First-principles data

Task: estimate the r2SCAN on r2SCAN+rVV10 geometries result for a surface Ta atom (bonded to 10 Ta, and to Cl of the adsorbate; level with the adsorbate-free surface's top heavy atom; one of 4 alike) beside reacted SiH2Cl2 (split into SiH (on Ta), H (on Ta) and 2 × Cl (on Ta)) on bare (110)-oriented tantalum surface (areal coverage of 0.81 per square nanometer) (remark: other products may be lower).
Answer: Ta Bader charge (ground state) 0.08 e, atoms-in-molecules (AIM) charge on Ta with the core vacancy present and its charge counted -0.59 e and range (max − min) of Ta 4f7/2 shifts over like atoms in the initial-state approximation 0.07 eV

Task: estimate the DFT (r2SCAN) result for Y-doped t-HfO2 (P42/nmc, 12.5% cation substitution, 3.12% of O sites vacant for charge compensation, dopants filling successive cation planes normal to the polar-phase c axis) (unstrained Hf28Y4O62 supercell) (remark: the same calculation in r2SCAN+rVV10 missed its lab check; a more distorted form of the stress-free polar phase is lower; the tetragonal cell is distorted, and is tetragonal only on average).
Answer: ΔE vs. Pca2_1 -25.1 meV per formula unit